Calculated properties

At the MS2 level, Ni₃AgCu₂Bi₂ intermetallic [Pmm2] (-2.4% uniaxial deformation along [010]) shows a computed band gap Eg of 0.0 eV.